Computed values

At the PBE+D3(BJ) level, Bi2S2Se [P2/m] shows a crystallographic density D_x of 7.080 g/cm³, an average distance from each atom to its closest neighbor of 2.799 Å, a unit-cell edge length a of 7.008 Å, a b of 4.050 Å, a cell length c of 9.546 Å and a conventional unit-cell parameter β of 103.7 °. At the optB88-vdW level, Sn3CdSeTe3 [Pmmm] shows a DOS within ~0.4 eV of E_F of 0.178 states/eV per atom. At the r2SCAN level, rutile tin(IV) oxide (100) [P42/mnm] (7.2 Å slab) shows an EA of 6.30 eV. Experimentally, SnO2 (P42/mnm) has an electron affinity of 4.3 eV. At the r²SCAN+D3(BJ) level, an isolated sheet of ordered SnSe0.5S1.5 [P-3m1] (1 monolayer) shows a cleavage energy E_cl of 0.29 J/m^2. At the PBE level, a substitutional Cd impurity at the In site in ordered In0.5Al0.5As0.5Sb0.5 [Pmm2] (substitution level 1/8) shows a unit-cell edge length a of 4.265 Å, a b of 4.406 Å, a cell length c of 6.290 Å, a mean dopant–neighbour distance over the 4 closest atoms of 2.747 Å and a change in average atomic volume of -0.349 %. At the PBE level, a substitutional Ag impurity at the Si site (site 4 of 4) in SiO2 (silicon(IV) oxide) [P1] (substitution level 1/8) shows a net spin magnetisation per cell of 1 μB and a maximum local spin moment of 0.304 μB. According to rev-vdW-DF2, a sheet of ScFeCl6 [R3] (2 layers) has a cleavage energy E_cl of 0.21 J/m^2. At the r2SCAN level, an isolated sheet of MoSSe shows a calculated largest E_g near the Fermi energy of 1.610 eV and a calculated ε(lowest unoccupied) − ε(highest occupied) of 1.610 eV.